Simulation summary

Crystal; Symmetry; Case; Method; Calculated energy gap [eV]
trigonal AlBN2; P3m1; under +6.75% shear between [11-20] and [1-100]; HSE06; 5.19
tetragonal Sc2Ge; P4/nmm; at the lattice parameters of Ti2Ge; HSE06; 0.00